[r²SCAN] tetragonal Mn5Co [No. 123]: Mn 3d PDOS at EF (states/eV/Mn atom) = 0.42, Co 3d PDOS at EF (states/eV/Co atom) = 0.12
[r²SCAN] cubic Ni6Ga2H [No. 225]: Ni 3d PDOS at EF (states/eV/Ni atom) = 0.89, Ga 4s PDOS at EF (states/eV/Ga atom) = 0.079, Ga 4p PDOS at EF (states/eV/Ga atom) = 0.13, H 1s PDOS at EF (states/eV/H atom) = 0.011
[r²SCAN] cubic Ta6RhAu [No. 200]: Ta 5d PDOS at EF (states/eV/Ta atom) = 0.84, Rh 4d PDOS at EF (states/eV/Rh atom) = 0.39, Au 5d PDOS at EF (states/eV/Au atom) = 0.22
[r²SCAN] Mg3Ag2Zn7 [R-3m]: Ag 4d PDOS at EF (states/eV/Ag atom) = 0.023, Zn 3d PDOS at EF (states/eV/Zn atom) = 0.005
[r²SCAN] ScFe4B2 [Cmmm]: Sc 3d PDOS at EF (states/eV/Sc atom) = 0.43, Fe 3d PDOS at EF (states/eV/Fe atom) = 0.58, B 2p PDOS at EF (states/eV/B atom) = 0.22
[r²SCAN] LuAlB4 [Pbam]: Lu 5d PDOS at EF (states/eV/Lu atom) = 0.28, Lu 4f PDOS at EF (states/eV/Lu atom) = 0.004, Al 3p PDOS at EF (states/eV/Al atom) = 0.044, B 2p PDOS at EF (states/eV/B atom) = 0.083
[r²SCAN] rhombohedral Pr2Fe17N3 [No. 166]: Pr 5d PDOS at EF (states/eV/Pr atom) = 0.23, Fe 3d PDOS at EF (states/eV/Fe atom) = 0.29, N 2p PDOS at EF (states/eV/N atom) = 0.21
[r²SCAN] Y11Mg9Cu4 [Cmmm]: Y 4d PDOS at EF (states/eV/Y atom) = 1.24, Cu 3d PDOS at EF (states/eV/Cu atom) = 0.056